TaW₆Al (P4/mmm), Ge_{Al} defect, sublattice concentration 1/4 by MACE-MPA-0 (machine-learned potential) -> substitutional energy 0.75 eV
CaV₂O₅ (Pmmn), N_{O} defect (next to 1 V), sublattice concentration 1/20 by PBEsol (remark: not the ground state) -> substitutional energy 2.87 eV
Si₅C₇ (Pmm2), As_{Si} defect (site 4 of 5), sublattice concentration 1/20 by HSE06 (remark: doubtful: it includes the strain energy of another functional's geometry) -> substitutional energy 3.26 eV
D03-ordered Fe₃Al, Be_{Fe} defect (next to 4 Al and 4 Fe), sublattice concentration 1/24 by LDA (remark: doubtful: it includes the strain energy of another functional's geometry) -> substitutional energy 0.09 eV
Sc₃InAl₄N₈ (Cm), Ge_{Al} defect (site 4 of 4), sublattice concentration 1/8 by HSE06 (remark: doubtful: it includes the strain energy of another functional's geometry) -> substitutional energy 4.55 eV
Ca₄MgAg (P4/mmm), Li_{Ag} defect, sublattice concentration 1/4 by PBEsol -> substitutional energy 0.63 eV
B-type Sc₂O₃ (C2/m), Sn_{Sc} defect (site 3 of 3), sublattice concentration 1/12 by r2SCAN+rVV10 -> substitutional energy 7.16 eV
RaB₂SnO₆ (R3̄), Pb_{Sn} defect, sublattice concentration 1/7 by r2SCAN+rVV10+SOC (remark: doubtful: it includes the strain energy of another functional's geometry) -> substitutional energy 3.24 eV
NaAgIn₂Te₄ (I4̄2m), Ge_{In} defect, sublattice concentration 1/8 by PET-MAD-S 1.6+D3(BJ) (machine-learned potential) -> substitutional energy 1.48 eV
C15 TiCo₂ (Fd3̄m), Be_{Co} defect, sublattice concentration 1/16 by HSE06 -> substitutional energy -1.48 eV
Sn₄Ge₄SSe₇ (Pm), Te_{Se} defect (site 5 of 5), sublattice concentration 1/14 by rVV10 -> substitutional energy 0.41 eV
Y₄Bi₃ (I4̄3d), Sn_{Bi} defect, sublattice concentration 1/12 by r²SCAN -> substitutional energy 0.01 eV
CaIrO₃ (P6₃22), vanadium-for-iridium substitution, sublattice concentration 1/6 by HSE06 -> substitutional energy -6.47 eV
In₃AlPAs₃ (Pm), Sn_{Al} defect, sublattice concentration 1/4 by PET-OMat-S (machine-learned potential) -> substitutional energy 0.92 eV
TiW (R3), Ta substituting for W (12-fold site), 1 in 16 by PBEsol -> substitutional energy 0.14 eV
MgSiO₃ post-perovskite, Ir_{Mg} defect, sublattice concentration 1/6 by HSE06 -> substitutional energy 8.18 eV